Calculated properties

- Rh4InBi12 (space group Im-3, No. 204): r²SCAN+rVV10 interband imaginary permittivity ε″ at 0.5 eV 30, interband imaginary permittivity ε″ at 0.75 eV 39, interband imaginary permittivity ε″ at 1 eV 45, interband imaginary permittivity ε″ at 1.25 eV 45, interband imaginary permittivity ε″ at 1.5 eV 42, interband imaginary permittivity ε″ at 2 eV 34